Calculated properties

r2SCAN predicts that C1 Hf2 Sn1 (R3m) (remark: without LO-TO splitting) has a highest-frequency Γ mode without LO–TO splitting of 582 cm⁻¹. PBEsol gives O3 Ru2 (C2/c) (remark: without LO-TO splitting) a highest-frequency Γ mode without LO–TO splitting of 637 cm⁻¹. rVV10 predicts that C2 N2 Ni1 S1 Se1 (Cm) (+1.5% uniaxial strain parallel to [010]) (remark: without LO-TO splitting) has a highest-frequency Γ mode without LO–TO splitting of 2107 cm⁻¹. PBEsol predicts that Co1 Ir10 Ni1 (I4/mmm) (remark: without LO-TO splitting) has a highest-frequency Γ mode without LO–TO splitting of 256 cm⁻¹. PBEsol predicts that C3 Si2 Zr1 (Imm2) (-3.6% (100) biaxial strain) (remark: without LO-TO splitting) has a highest-frequency Γ mode without LO–TO splitting of 848 cm⁻¹. PBEsol gives Ag10 Co1 Ni1 (I4/mmm) (remark: without LO-TO splitting) a highest-frequency Γ mode without LO–TO splitting of 217 cm⁻¹. r2SCAN predicts that Gd2 O7 Si2 (C2/m) (remark: without LO-TO splitting) has a highest-frequency Γ mode without LO–TO splitting of 1065 cm⁻¹. r2SCAN predicts that Cl1 F3 Pd1 Rb2 (Amm2) (strained +2.25% in shear between [001] and [010]) (remark: without LO-TO splitting) has a highest-frequency Γ mode without LO–TO splitting of 507 cm⁻¹.